Calculated properties

Q: What does CAM-B3LYP give for RbAuF6 (R-3m) (on the lattice of CsAuF6)?
A: The calculated smallest direct gap is 8.064 eV.

Task: estimate the optB88-vdW result for Cs2CaCl4 (I4/mmm, No. 139).
Answer: volume per atom 34.8 A^3/atom

Q: What does r²SCAN50 give for AlSiCN (P3m1, No. 156) ((0001) in-plane biaxial strain of +2.4%, no out-of-plane cell relaxation)?
A: The calculated smallest direct gap is 7.766 eV.

Q: What does MS2 give for Cd2MnI2Cl4 (C2/m, No. 12)?
A: The highest spin magnetic moment among all atomic sites is 4.513 μ_B.

Task: estimate the PBEsol+D3 result for LiAg3I4 (I-42m, No. 121).
Answer: volume per atom 32.6 A^3/atom

Task: estimate the SevenNet-l3i5 (machine-learned potential) result for Cu4Al (C2/m, No. 12).
Answer: heat of formation -0.17 eV per atom

Q: What does LDA give for BeCd3Te4 (I-42m)?
A: The volume per atom is 29.7 A^3/atom.

Q: What does r2SCAN give for La4AlGa3 (Cm) (-1% biaxial strain in the (001) plane)?
A: The lowest Γ-point phonon frequency excluding acoustic modes (imaginary reported as negative) is 68.48 cm-1.

Task: estimate the LDA result for ZnCdAl2As2O2 (P21).
Answer: average electron effective mass 0.11 m₀

Task: estimate the r2SCAN result for Ca3Zn (Pm-3m, No. 221) (remark: doubtful).
Answer: avg. Fermi velocity vF 2.962 10⁵ m/s

Task: estimate the PBEsol result for MgCdZn4Se6 (Pmm2, No. 25) (remark: without LO-TO splitting).
Answer: highest phonon wavenumber at q = 0 (without LO–TO splitting) 330 cm-1

Q: What does PBEsol give for TaPtAl (F-43m, No. 216)?
A: The average electron effective mass is 0.14 m₀.

Q: What does PBEsol give for Nb3Rh (Fm-3m)?
A: The polycrystalline shear wave velocity is 3.023 km/s and the θD from elastic constants is 397.6 K.

Task: estimate the PET-OMat-S (machine-learned potential) result for Mo2Cr3Fe (R-3m, No. 166) (under uniaxial strain of +3% in the [11-20] direction, other dimensions fixed).
Answer: lowest Γ-point phonon frequency excluding acoustic modes (imaginary reported as negative) 116.1 cm-1

Task: estimate the PET-OMat-S (machine-learned potential) result for beta-BaZrF6 ((001) in-plane biaxial strain of +3%, no out-of-plane cell relaxation) (remark: without LO-TO splitting).
Answer: highest phonon wavenumber at q = 0 (without LO–TO splitting) 516 cm-1

Task: estimate the HSE06+BSE result for Lu2O2S (P63/mmc, No. 194) (fixed Sc2O2S cell).
Answer: n at 589 nm including e–h interaction 2.359